Computed values

r²SCAN+rVV10 gives Co2Ge3Te3 (R-3) a ΔHf of -0.15 eV atom⁻¹.